Calculated properties

Within HSE06 on r²SCAN geometries, an In atom (neighbours O at 2.04, 2.07, 2.11 and 2.21 Å; H at 1.85 Å; nearest metal Ga at 3.16 Å; 1.85 Å from the defect) at an O vacancy holding two H (charge 0; as two H on metals; the missing O was bonded to 1 In and 2 Ga; nearest metals Ga at 2.0 Å, In at 2.1 Å, Ga at 2.5 Å, In at 3.0 Å and Ga at 3.4 Å) in amorphous In-Ga-Zn oxide (In:Ga:Zn = 2:3:1) (remark: such values missed their lab check, which had only other elements; a learned potential made the glass) is found to have a ¹¹⁵In quadrupolar coupling constant C_Q of -218 MHz and an asymmetry ηQ of the quadrupole coupling tensor of 0.48.